{"compound": "orthorhombic NiCoB2(010) surface", "space_group": "Amm2, #38", "system": "5.8 Å thick", "method": "PET-OMat-S (machine-learned potential)", "specific surface energy [J m⁻²]": 2.7}
{"compound": "tetragonal V2N(110) surface", "space_group": "I4_1/amd, #141", "system": "5.6 Å thick", "method": "PBEsol", "specific surface energy [J m⁻²]": 3.1}
{"compound": "tetragonal TiW2Ta2C5(110) surface", "space_group": "I4/mmm, #139", "system": "6.6 Å thick", "method": "PET-MAD-S 1.6 (machine-learned potential)", "specific surface energy [J m⁻²]": 1.2}
{"compound": "FeSi-type RuSi(001) surface", "space_group": "P2_13, #198", "system": "4.7 Å thick", "method": "SevenNet-l3i5 (machine-learned potential)", "specific surface energy [J m⁻²]": 1.9}
{"compound": "t-HfO2(100) surface", "system": "19.7 Å thick", "method": "vdW-DF-cx", "remark": "doubtful: it includes the strain energy of another functional's geometry", "specific surface energy [J m⁻²]": 1.7}
{"compound": "L12 GaFe3(111) surface", "system": "4.2 Å thick", "method": "MACE-MPA-0 (machine-learned potential)", "specific surface energy [J m⁻²]": 1.6}
{"compound": "TaN", "space_group": "P-62m", "system": "(10-10) surface, 7.5 Å film", "method": "LDA", "specific surface energy [J m⁻²]": 3.4}
{"compound": "HfZrO4", "space_group": "P21/c", "system": "(001) surface, 10.7 Å film", "method": "revTPSS", "remark": "doubtful: it includes the strain energy of another functional's geometry", "specific surface energy [J m⁻²]": 1.4}
{"compound": "Ni2GeSi", "space_group": "Pmc21", "system": "(010) surface, 17.2 Å film", "method": "PBEsol", "remark": "doubtful: it includes the strain energy of another functional's geometry", "specific surface energy [J m⁻²]": 2.2}
{"compound": "cubic PtMg2Li(110) surface", "space_group": "Fm-3m, #225", "system": "4.5 Å thick", "method": "PBE", "remark": "doubtful: it includes the strain energy of another functional's geometry", "specific surface energy [J m⁻²]": 1.0}
{"compound": "antifluorite Mg2Sn", "space_group": "Fm-3m", "system": "(111) surface, 15.6 Å film", "method": "optB88-vdW", "specific surface energy [J m⁻²]": 0.6}
{"compound": "WMo2", "space_group": "Cmmm", "system": "(010) surface, 13.3 Å film", "method": "PBEsol", "specific surface energy [J m⁻²]": 3.3}
{"compound": "hcp Ni(0001) surface", "space_group": "P6_3/mmc, #194", "system": "6.1 Å thick", "method": "ADP (force field)", "specific surface energy [J m⁻²]": 1.9, "measured": "Ni (Fm-3m): mean surface energy = 2.28 J/m² (solid-vapor surface)"}
{"compound": "tetragonal Al2CuCo(110) surface", "space_group": "P4/mmm, #123", "system": "8.0 Å thick", "method": "rev-vdW-DF2", "remark": "doubtful: it includes the strain energy of another functional's geometry", "specific surface energy [J m⁻²]": 1.7}
{"compound": "trigonal Cu2CaSrSb2(11-20) surface", "space_group": "P-3m1, #164", "system": "9.0 Å thick", "method": "PBE", "specific surface energy [J m⁻²]": 0.7}
{"compound": "hexagonal Al2CuAgO4(11-20) surface", "space_group": "P-6m2, #187", "system": "4.4 Å thick", "method": "PBE+D4", "remark": "doubtful: it includes the strain energy of another functional's geometry", "specific surface energy [J m⁻²]": 1.7}